Simulation summary

formula & space group & case & functional & result \\
\hline
Zr$_2$V$_2$B$_3$ & C2/m & - & PBEsol & average DOS within approximately ±0.2 eV of the Fermi level 0.659 states/eV per atom \\
Ti2SnSe6 & P-31m & +2.4% shear strain between [11-20] and [1-100] & r²SCAN+D3(BJ) & average DOS within approximately ±0.2 eV of the Fermi level 0.212 states/eV per atom; strain energy E$_s$ 1.405 meV atom⁻¹; τ$_{shear}$ 0.798 GPa \\
Sc$_3$Se$_2$S$_2$ & C2/m & - & AM05 & average DOS within approximately ±0.2 eV of the Fermi level 0.456 states/eV per atom \\
LaHgPb & P6$_3$mc & - & r2SCAN & average DOS within approximately ±0.2 eV of the Fermi level 0.580 states/eV per atom \\
SnTe2 & P63mc & -2% biaxial strain in the (0001) plane & r²SCAN+rVV10 & average DOS within approximately ±0.2 eV of the Fermi level 0.362 states/eV per atom; strain energy E$_s$ 5.019 meV atom⁻¹; avg. in-plane stress (+ = tension) -1.201 GPa \\
LaTiNi$_2$Ge$_2$ & P$\bar{3}$m1 & under biaxial strain of +3% in the (0001) plane, other dimensions fixed & AM05 & average DOS within approximately ±0.2 eV of the Fermi level 0.724 states/eV per atom \\
Co4CuIn3 & P4/mmm & - & PBEsol+SOC & average DOS within approximately ±0.2 eV of the Fermi level 1.069 states/eV per atom; maximum spin magnetic moment on a single atom 1.155 μ_B; maximum magnitude of the site-projected orbital moment 0.111 μ_B \\
HfMoZr$_2$Si$_4$ & Pmmm & - & vdW-DF-cx & average DOS within approximately ±0.2 eV of the Fermi level 0.552 states/eV per atom \\